Computed values

Task: estimate the HSE06 result for an O vacancy near the interface of amorphous Al2O3 on amorphous InGa3Zn2O8 (1.6 Å into the amorphous InGa3Zn2O8 from interface 2, at a site bonded to 1 Ga + 2 Zn) (remark: one site in one model; one charge is only metastable; includes a wider rearrangement of the stack; a lower structure may be missing; this method missed its lab check; includes rebonding).
Answer: energy of the vertical +1 → +2 charge transition level measured from the valence band edge of amorphous InGa3Zn2O8 1.84 eV, relaxation energy after the vertical transition from charge +1 to +2 2.75 eV and mass-weighted structural difference between the equilibrium geometries in charge states +2 and +1 20.2 amu^½ Å

Task: estimate the HSE06 result for an O vacancy near the interface of amorphous HfO2 on amorphous InGa3Zn2O8 (1.7 Å into the amorphous InGa3Zn2O8 from interface 2, at a site bonded to 2 Ga + 1 In + 1 Zn) (remark: one site in one model; one charge is only metastable; the glass itself may hold the carrier; a nearby site is lower; a lower state of another sort isn't counted; not converged with the cell's size; a lower structure may be missing; this method missed its lab check; includes rebonding).
Answer: energy of the vertical +1 → +2 charge transition level measured from the valence band edge of amorphous InGa3Zn2O8 2.25 eV, relaxation energy after the vertical transition from charge +1 to +2 1.29 eV and mass-weighted structural difference between the equilibrium geometries in charge states +2 and +1 15.5 amu^½ Å